Calculated properties

Na4TeO5 in P-1, at 8 GPa / DFT (PBE) / theoretical smallest direct gap 2.505 eV